formula  symmetry  system  theory  remark  result
HfPtS₄ (hafnium platinum sulfide)  P2/m, No. 10  -  PBE+D3(BJ)  -  ΔHf -1.0 eV atom⁻¹
CsFeW₂O₈ (cesium iron tungsten oxide)  P3̄c1, No. 165  -  PBE+U  -  cell parameter a 5.820 Å; c lattice constant 16.80 Å
GeS₂Sn  -  two-dimensional structure  MS2  -  ionisation energy 4.9 eV
luzonite-type Ga₃InN₄  -  -  DFT-PBEsol  -  crystal density 6.401 g cm⁻³; mean distance to the closest neighbouring atom 1.984 Å; cell parameter a 4.620 Å; mean distance d_avg of the 4 nearest atoms from the In site 2.116 Å
TaHf₂N₃ (tantalum hafnium nitride)  P6̄m2, No. 187  using the TaNb₂N₃ cell parameters  DFT-PBEsol  -  electronic density of states near the Fermi level (within about 0.2 eV) 0.511 states/eV per atom
Ta3W2Ru5  P2/m  +2% biaxial strain in the (001) plane  DFT-PBE  -  atomic volume 16 Å^3/atom
Ti  Fm-3m  -  rSCAN  -  electronic density of states near the Fermi level (within about 0.2 eV) 1.573 states/eV per atom; Fermi-surface average of vF 3.535 10⁵ m/s
W2Se3Te  -  sheet, +1.6% biaxial strain in its plane  DFT (LDA)  doubtful  CBM depth below vacuum 3.7 eV
GeMnNa₂S₄  I4̄2m, No. 121  biaxial ε∥ = -1.2%, (110) plane  DFT (LDA)  -  theoretical bandgap 1.3 eV
GeSiTiV  Pm, No. 6  biaxial ε∥ = -1.6%, (010) plane  DFT-PBEsol  -  cell parameter a 2.755 Å; lattice parameter b 3.737 Å; c lattice constant 5.556 Å; crystal density 5.941 g cm⁻³; mean distance to the closest neighbouring atom 2.515 Å; shortest bond length from Ge to its first coordination sphere 2.547 Å
RuCo₂Ni₂Si₁₀ (ruthenium cobalt nickel silicide)  I4mm, No. 107  at a pressure of 12 GPa  DFT-PBE  -  electronic density of states near the Fermi level (within about 0.4 eV) 0.256 states/eV per atom
ScInO₃ (scandium indium oxide)  R3c, No. 161  -  LAK  -  hole effective mass (harmonic mean over directions) 1.998 mₑ